Simulation summary

r2SCAN+rVV10 predicts that the 180° domain wall on (010) in polar orthorhombic (Pca21) ZrO2 (with the tetragonal pattern reversed and the polar layers in register, which is locally Pbca, strained across the polar axis by 0% along a and +1.5% along b) has a mean bond length of Zr (inside a domain) of 2.167 Å, a mean bond length of Zr (at the wall) of 2.165 Å and a mean bond length of Zr (at the moving wall's transition state) of 2.207 Å.